First-principles data

Ta_Al in Al3Ta(110) (Al termination, depth 5.3 Å) / BEEF-vdW on rescaled rev-vdW-DF2 geometries (remark: the same calculation in rev-vdW-DF2 missed its lab check on pure metals) / Ta_Al defect formation energy with chemical potentials from solid Ta and solid Al: 1.39 eV
the transition state of the gas-phase addition OsO4 + NH3 → OsO2(NH2O)(OH), singlet path / ωB97X-D3(BJ) / magnitude of the imaginary vibrational frequency: 850 cm-1 / length of the additional Os-N bond between the two reactants: 2.98 angstrom / Mayer bond index of the additional Os–N bond joining the two reactants: 0.23 / total Hirshfeld charge of the reactant 1 fragment: -0.34 e
Si-O bond breaking by aqueous HF/HCl etchant in the Si(OSiH3)2(CH3)-OSiH3 cluster model of low-k carbon-doped oxide, microsolvated by 3 additional H2O, c(preassociated etchant) = 1 mol/L, associative path / LC-ωPBE-D3(BJ)/SMD//B3LYP-D4 (remark: this method missed its lab check) / ΔG of the reactant complex vs. separated reactants (25 °C): 31.1 kJ/mol / ΔG‡(TS1) relative to separated reactants (Si–F formation + 3 H transfers, 25 °C): 81.5 kJ/mol / G(first intermediate, adduct) − G(separated reactants) at 25 °C: 59.6 kJ/mol / Gibbs free energy of the second intermediate (adduct) relative to the separated reactants at 25 °C: 60.9 kJ/mol / Gibbs free energy of the product complex relative to the separated reactants at 25 °C: 22.6 kJ/mol
silanol-terminated SiO2 (α-cristobalite, (101) face) with 4.9 single ≡Si–OH sites per nm², adsorbed product of the step O-Sn(NMe2)3* + H → O-Sn(NMe2)2(NMeCH2)* + H2 (earlier: Sn(NMe2)4 binds at O-H and loses NMe2 as HNMe2), adsorption density 0.61 nm⁻² / r2SCAN on r2SCAN+rVV10 geometries (remark: the product may have lower forms) / adsorbate-induced vacuum level shift relative to the adsorbate-free surface: -0.79 eV
gas-phase dissociation WCp2H2⁻ → WCpH2 + Cp⁻ / ωB97M-V//ωB97X-D3(BJ) (remark: not checked against measurements; a ground state's spin is unsure; the ion is at best metastable) / 0 K dissociation energy: 2.82 eV
zinc-blende InP (space group F-43m), substitutional Sb on the In site (SbIn) / r2SCAN+rVV10 with HSE06 band edges / highest stable charge q: 2 e / minimum stable charge state: 0.00 e
antiparallel bilayer of BN in Ab Ac stacking, anion positions in capital letters, lowest atomic plane first / HSE06-D3(BJ) on r2SCAN+rVV10 geometries (remark: not checked against measurements; sensitive to the layer spacing, which this method didn't relax) / energy relative to Ab Ba stacking: 20.69 meV per unit cell
initially bare Cu(110), after adsorbing 8.4 S per nm², reaction H2S(g) → S(surface) + H2(g), 0.72 nm² cell / r2SCAN+rVV10 (remark: this method missed its lab check; a rebuilt layer, which a real surface needn't reach) / mean energy change of the reaction on going from zero to this coverage: -1.49 eV